Computed values

BeSe(110)/Ca3Ti2O7(100) heterostructure by r²SCAN+rVV10 with HSE06 band edges => valence offset (film less substrate) 2.14 eV, conduction offset (film less substrate) 1.45 eV
Ta2O5(100) (B-type pentoxide type)/Fe(110) interface by r²SCAN+rVV10 => spacing 1.67 Å
CaAg(111) deposited on GaTe(20-1) by r²SCAN+rVV10 (remark: this method failed a lab check: work of separation) => work of separation 0.55 J/m²
Pd on top of AlAs(110) by r²SCAN with HSE06 band edges (remark: this method failed a lab check: a barrier's change between two contacts on one III–V crystal; this method failed a lab check: a barrier's change between two nitrides or other such compounds on Si or Ge) => electron barrier 1.04 eV, hole barrier 0.96 eV; vs observed: Pd on AlAs: Schottky barrier for electrons 1 eV (300 K, n-type, highest reported value)